{"compound": "adsorbed Mo monomer at a type-B step (triangular microfacet) on Cu(111)", "method": "transition-state theory on RPBE with r2SCAN+rVV10's prefactor", "remark": "the same calculation in r2SCAN+rVV10 missed its lab check on barriers; the adatom is metastable, as it's lower once it enters or rearranges the surface; the prefactor is assumed, and may be tenfold off; only a scale, as the barrier is under 3 kT", "rate constant k(250 °C) per path for descent of the step by the exchange mechanism [s⁻¹]": 1e+11, "rate constant k(400 °C) per path for descent of the step by the exchange mechanism [s⁻¹]": 1.6e+11}